With r²SCAN, we obtain for a random alloy of MgSiP1.767As0.233 (space group I-42d) a mixing energy of 1.8 meV/atom, an interaction parameter of 0.035 eV per shared site, a density of 2.45 g/cm³ and a volume above Vegard's law of -0.1 %.

Calculations on an oxygen-on-nitrogen substitution (O$_\text{N}$) in GaZn$_2$PN$_4$ (space group #82) (at the chemical potentials of the host's decomposition phases) with r2SCAN with HSE06 band edges (remark: further charges may be stable) yield a formation energy with Fermi level in mid gap of 0.26 eV.

Calculations on a titanium-on-silicon substitution (Ti$_\text{Si}$) in HP2-SiS$_2$ (space group #14) (4e (0.37, 0.13, 0.0)) with r2SCAN with HSE06 band edges yield an emission width at 300 K (hole capture at charge -1) of 0.37 eV.

Calculations on the gold vacancy (V$_\text{Au}$) in AuLaBaSeS$_2$ (space group #63) with HSE (remark: further charges may be stable) yield a transition level above valence band (0/-1) of 0.04 eV and a transition level below conduction band (0/-1) of 2.39 eV.